First-principles data

Crystal	Symmetry	System	Functional	Remark	Result
Nb5Sn	Cmmm	(100) surface, 4.6 Å film	r2SCAN	-	mean distance to the nearest neighbour 2.737 Å; distance between the film's outermost nuclei 2.426 Å; shortest distance between two atoms 2.683 Å
monoclinic Mo₈Ti	#12	-	MACE-MPA-0 (machine-learned potential)	without LO-TO splitting	top optical phonon 269 cm-1
(101) tetragonal Zn₃Fe₄ surface	#139	8.6 Å thick film	BEEF-vdW	-	density of states within about 0.2 eV of the Fermi level 0.792 states/eV per atom; spin polarisation near the Fermi level -38.37 %; largest spin moment on one atom 2.743 μB
Ru7Co	P-6m2	-	MACE-MPA-0 (machine-learned potential)	without LO-TO splitting	top optical phonon 247 cm-1
K2HSBr	P21/m	neutral S vacancy, 40-atom cell, from the pure elements	HSE06	-	defect formation energy 2.34 eV
tetragonal V₅TaSi₂	#115	-	PET-OMat-S (machine-learned potential)	-	transverse speed of sound in a polycrystal 3.308 km/s; elastic Debye temperature 459.8 K
(100) tetragonal Zn₃Pd surface	#139	3.7 Å thick film	r2SCAN	-	work function 4.30 eV
(101̄0) rhombohedral Sn₂Pd₄YMg surface	#166	4.0 Å thick film	HSE06	-	calculated band gap 0.00 eV
(100) monoclinic Nb₂TaV₂C₅ surface	#12	13.3 Å thick film	PET-OMat-S (machine-learned potential)	-	surface energy 2.78 J/m2
Ca2Pb	Pnma	(100) surface, 11.0 Å film	PBEsol	-	mean distance to the nearest neighbour 3.175 Å; distance between the film's outermost nuclei 10.42 Å; shortest distance between two atoms 3.085 Å
orthorhombic Cu₃BaO₄	#65	Li substituting for Cu (Li_Cu) (site 2 of 2), substituted fraction x = 1/12	r2SCAN	doubtful: the moment doesn't fit the electron count, so bands are partly filled on this k-mesh	net spin moment of the cell 2.652 μB; largest spin moment on one atom 0.547 μB
TaWSSe3	P3m1	neutral W vacancy (next to 6 Se), 36-atom cell, from the pure elements	optB88-vdW	doubtful: it includes the strain energy of another functional's geometry	defect formation energy 4.59 eV
TaWN2	Cmc21	(110) surface, 4.1 Å film	r2SCAN	-	work function 3.42 eV
α-cristobalite BeF2	P41212	(001) surface, 8.3 Å film	GW (G0W0@r2SCAN)	doubtful	calculated band gap 12.50 eV
monoclinic Sn₂GeSi₁₁	#8	neutral Si vacancy (V_Si) (site 7 of 11), cell size N_atoms = 42	HSE06	-	calculated gap between filled and empty levels 0.000 eV
YAgS2	P3m1	(11-20) surface, 8.0 Å film	r2SCAN+D3(BJ)-ATM	-	electron affinity 2.79 eV